First-principles data

With PBEsol ΔSCF on HSE06 geometries, we obtain for a C atom (bonded to 3 Si at 1.85 to 1.86 Å and 1 Sb at 2.16 Å; bonded to the added Sb; 1.4 Å into the 4H-SiC from the interface at the Si face (0001) of 4H-SiC) at a Si dangling bond (backed by three C) with Sb in place of the Si (charge 0; 0.3 Å into the 4H-SiC from the interface at the Si face (0001) of 4H-SiC) in a stack of 4H-SiC/SiO2 heterostructure formed on the polar faces (remark: atoms' shifts narrowly missed their lab check; one small model of the interface) a ΔE_B(C 1s) relative to the same atom in the defect-free system of -0.11 eV, a C 1s core-level shift in the initial-state approximation, with respect to the same atom in the absence of the defect of 0.09 eV and a final-state contribution to the C 1s core-level shift relative to the same atom without the defect of -0.20 eV. With HSE, we obtain for a vacancy of O next to a vacancy of O in ZrSiO4 (space group I41/amd) (charge -3, spin 1/2, about C1 symmetry, nucleus: Zr with 6 O at 2.13 to 2.72 Å and 1 Zr at 3.09 Å, 3.09 Å from the atom with the most spin) (remark: not checked against measurements) a quadrupole interaction constant eQV_zz/h for zirconium-91 of -36.7 MHz and an electric field gradient asymmetry parameter of 0.24. With r²SCAN-D4/SMD//B3LYP-D4, we obtain for the aqueous cleavage of the Si-N bond of Si(OH)3-N(CH3)SiH3 (a cluster model of SiCN) by F⁻ (3 further explicit waters, etchant at 1 mol/L, associative path) (remark: this method missed its lab check; ωB97M-V's Si-N barriers are far below those from measured etch rates) a ΔG‡(25 °C, largest rise from reactants or any earlier minimum) of 48.4 kJ mol⁻¹ and a log10 of the Eyring rate constant per bond (s⁻¹) at 25 °C and 1 M etchant of 4.3. Calculations on the first transition state in the aqueous oxidation of the Si-Ge bond of Si(GeH3)(OH)2-GeH3 (a cluster model of SiGe) by HO2⁻ (4 further explicit waters, etchant at 1 mol/L, multistep oxidation; at this point: Si-O forms) with B3LYP-D4/C-PCM yield a silicon–germanium separation along the bond to the leaving group of 2.388 Å, a magnitude of the imaginary wavenumber of 93 cm^-1, a bond-forming Si–O distance of 2.406 Å and an attack angle relative to the bond to the leaving group of 77 °.